crystal	space group	case	method	remark	result
antipolar orthorhombic (Pbca) ZrO2 with Y on 12.5% of the cation sites and compensating vacancies on 3.12% of the O sites, with the dopants clustered on neighbouring sites	-	supercell of Zr28Y4O62, σ_ij = 0 for all components	DFT-LDA	not checked against measurements	calculated band gap (counting any defect levels) 3.67 eV
4H-SiC	-	Nb incorporated on the Si sublattice, at the k site of Si, total magnetic moment 0 μ_B for q = +1 and 1 μ_B for q = 0	HISS	such values missed their lab check	vertical emission energy if radiative (electron capture at charge +1) 1.02 eV; vertical photoionization energy (electron release from charge 0) 1.80 eV; vertical emission energy if radiative (hole capture at charge 0) 1.88 eV; vertical photoionization energy (hole release from charge +1) 2.67 eV
Al	Fm-3m	Ti on Al's site at the top of the slip by 1/6[11-2] on (111)	RPBE on r2SCAN geometries	not checked against measurements	segregation energy (on the site nearest the fault plane, negative if bound) 0.029 eV
wurtzite GaN with Hf on 12.5% of the cation sites and compensating vacancies on 4.17% of the cation sites	-	stress-free, one quasi-random Ga40Hf6N48 cell, uniform polarization reversal through the layered hexagonal structure	r2SCAN meta-GGA	not checked against measurements	switching barrier 315.1 meV per formula unit; energy of the reversed state relative to the start, with the dopants left in place -0.8 meV per formula unit; spontaneous polarization (half the charge switched along c) 121.1 μC/cm²
Si(001)-(2×1) surface terminated with hydrogen except at the reaction site	-	band of the symmetric Si-B stretch of BH2 bonded to two Si (mixed with the motion of the slab's own bonds; one mode per cell) at the reacting site after the step B2H6(g) → BH3* + BH3(g) (at the two atoms of one dimer (bare Si and bare Si)), 2.4 nm² surface cell	r2SCAN+rVV10	the product may have lower forms	harmonic wavenumber 599 cm-1
a shorted capacitor of wurtzite Al0.67Sc0.33N (0001) between Al(111) electrodes	-	8 cation planes thick, ordered alloy with zigzag chains of the rarer cation, fcc Al strained to fit the film, abrupt single-domain model, with 1/3 H added for each outermost cation at its top interface, polarized away from the top interface	r2SCAN+rVV10	not checked against measurements; an electrode reconstructed; an electrode reconstructed in the reference capacitor	shift of the top interface's electron barrier from the stoichiometric interface's 0.04 eV
InGaZnO4 (indium gallium zinc oxide)	P2/m, no. 10	Al–vacancy defect pair (Al_{Zn}–V_{In}), cation-ordered structure, lowest-energy configuration for each charge state	HSEsol	the supercell may bias an open shell's anisotropy; not checked against measurements	lowest principal value of the elastic dipole (positive if it expands the crystal) (charge -1, Fermi level at the valence band top) -7.6 eV; middle principal value of the elastic dipole (positive if it expands the crystal) (charge -1, Fermi level at the valence band top) -3.9 eV; highest principal value of the elastic dipole (positive if it expands the crystal) (charge -1, Fermi level at the valence band top) -2.1 eV
Si dangling bond with mixed back-bonding (two C, one N) near nitrided-SiO2-covered 4H-SiC(11-20)	-	0.6 Å into the 4H-SiC from interface 1, total charge 0, reaction: Si-H → bare Si + H on a nearby anion	RPBE + transition-state theory with a kT/h prefactor	one path at one site in one model; the products have a lower arrangement; the same calculation in HSE06 missed its lab check	log10 of the zero-point-corrected reverse rate per second (at 125 °C) 7.4; log10 of the zero-point-corrected reverse rate per second (at 400 °C) 9.9
a free-standing (011) film of 8 cation layers cut from polar orthorhombic (Pca21) HfO2	-	polar axis c, with 1 NH3 taken up on each face per 37 Å² cell	r2SCAN+rVV10	not checked against measurements; it may have no barrier to the lower form; only metastable	mean bond length of NH2 bound to 1 cation (at the polarization's negative face) 2.03 Å; mean Bader charge of NH2 bound to 1 cation (at the polarization's negative face) -0.58 e; mean bond length of O bound to 2 cations (at the polarization's negative face) 2.01 Å; mean Bader charge of O bound to 2 cations (at the polarization's negative face) -1.26 e; mean bond length of O bound to 3 cations (at the polarization's negative face) 2.09 Å; mean Bader charge of O bound to 3 cations (at the polarization's negative face) -1.30 e
reaction MoCl4(g) + 3/2 Si2H6(g) → MoSi2(s) + SiCl4(g) + 9/2 H2(g)	-	-	ωB97M-V with measured sublimation enthalpies and rev-vdW-DF2's formation energy of the solid	this method missed its lab check	reaction enthalpy at 298 K -5.79 eV
bare Mo(110)	-	C atom (in C2H6N; bonded to 3 H and N; one of 4 alike) of reacted Sn(NMe2)4 (split into C4H12N2Sn (on Mo) and 2 × C2H6N (on Mo)), coverage 0.89 per nm²	r2SCAN on r2SCAN+rVV10 geometries	other products may be lower	Bader charge of C (ground state) 0.38 e; Bader charge of C (with the core hole, counting its charge) -0.77 e; adsorbate's gain of Bader electrons with the core hole (which overstates the charge transfer) 0.64; range of the initial-state C 1s shifts over the like atoms (highest less lowest) 0.25 eV
gaseous InF3(PMe3)	-	-	PBE0-D3(BJ)	-	In-F distance (centre to ligand) 1.961 Å; In-P distance (centre to ligand) 2.586 Å; intrinsic atomic orbital charge on the central In 1.42 e; Bader charge on the central In 1.91 e